## added fluorine atom in amorphous Al60Ti40, one amorphous cell, bottleneck saddle of the minimum-barrier percolation path, Al 1.91 Å, Al 1.99 Å, Ti 2.09 Å nearby, zero-point energy excluded
r2SCAN results
remark: not checked against measurements; for H in metallic glasses such barriers are mostly above the measured ones; a learned potential made the glass
activation energy of permeation (per atom, from F2 gas): -2.26 eV
activation energy of diffusion: 1.58 eV

## InAlP2 [P-4m2], Ir on Al's site
DD-RSH-CAM results
remark: spin-orbit coupling matters here, and is left out; less sure for a partly filled d or f shell; a charge may not be stable; a lower state may be missing
transition level above valence band (+2/+1): 0.22 eV
transition level below conduction band (+2/+1): 2.15 eV

## Ru(0001), with a quarter layer of O in hcp hollows (2×2), Mo atom (bonded to 3 C, and to O and 3 Ru of the surface) of intact adsorbed Mo(C6H6)2, coverage 0.99 per nm²
PBEsol ΔSCF on r2SCAN+rVV10 geometries results
remark: its lab check passed, but had no case like this; partly dissociated, with a bond stretched by over 18%; its calibration, in a metal, may not carry over; at best metastable, as a reacted form is lower; a bond of the surface opens; less sure for a transition metal in a compound
core-level Mo 3d5/2 binding energy (from the Fermi level, calibrated to one measured line): 228.04 eV

## isolated Pt adatom on Ag(100)
PBEsol results
remark: the same calculation in r2SCAN+rVV10 missed its lab check on metal adatoms
adsorption energy from the free atom (negative if bound): -4.878 eV